InGeS3 in P-31m, sheet, 1 layer by MS0 => ionization potential 6.6 eV
(001) In2SnO5 surface in Cmcm, film 10.5 angstroms in thickness by DFT-HSE06 => ionization potential 7.6 eV